Within GGA-PBEsol, the band of the Si-O stretch of OH bonded to Hf and Si (one mode per cell) at the reacting site before the step O-HfCl3* + MeNH2 → O-HfCl2(NHMe)* + HCl (earlier: HfCl4 binds at O-H and loses Cl as HCl) on hydroxylated α-cristobalite SiO2(101) (single silanols, 4.9 OH/nm²) (1.6 nm² cell) is found to have an average bond length for the stretching mode of 1.685 Å.